formula, symmetry, case, functional, remark, result
InGaZnO4 (indium gallium zinc oxide), "P2/m, monoclinic", "rhodium on the gallium site (Rh_Ga), ordered cations, spin moment of 0 μB in the +2 charge state and 1 μB in the +1 charge state", DD-r²SCAN + one-dimensional multiphonon theory with HSE06 coupling, "a lower electronic state was found; such values missed their lab check badly, and real capture can be far faster", "hole trapping cross-section at 300 K, direct multiphonon mechanism, trap charge +1 before capture 1.6e-18 cm²"
GaN (gallium nitride), -, "oxygen at an interstitial site (O_i), M_tot = 1 μ_B at q = -1, M_tot = 0 μ_B at q = -2, metastable state at q = -1", DD-r²SCAN + one-dimensional multiphonon theory with HSE06 coupling, "one charge is never the lowest (negative U); the carrier changes its orbital on the way; from an extrapolated curve; other routes probably dominate; depends on where the coupling is taken; such values missed their lab check badly, and real capture can be far faster", "hole trapping cross-section at 300 K, direct multiphonon mechanism, trap charge -2 before capture 1.8e-20 cm²"